1. ScPb2SbO6 (P4/mmm): DFT-r2SCAN volume 13.4 Å³ per atom
2. RuAsSb (Pmn2_1): rev-vdW-DF2 volume 19.8 Å³ per atom
3. Cd4Zn2SSe5 (P3m1), -0.5% biaxial strain in the (0001) plane: DFT-PBEsol mean electron effective mass 0.07 electron masses
4. PbSrTi2O6 (Fm-3m): DFT-r2SCAN volume 12.1 Å³ per atom
5. HfCoNiSi2 (I-4m2), +1.5% biaxial strain in the (100) plane, other dimensions held: PET-OMat-S (machine-learned potential) energy relative to the unstrained cell 7.506 meV/atom, mean in-plane stress, positive in tension 5.770 GPa
6. ZrPtS4, sheet, +2% uniaxial strain in its plane, at right angles to a shortest lattice vector, other dimensions held: HSE06@PBE ionization potential 6.52 eV
7. ScIn2AlO6 (Cm): SevenNet-0+D3(BJ) (machine-learned potential) volume 12.0 Å³ per atom
8. InAl2Sb3 (P3m1): DFT-r2SCAN theoretical band gap 1.11 eV